* WSTe (P-6m2), neutral W-on-Te antisite (site 2 of 2), 36-atom cell: r2SCAN+rVV10 mean outward shift of the defect site's first shell of neighbours -0.171 Å, largest shift of a host atom 0.172 Å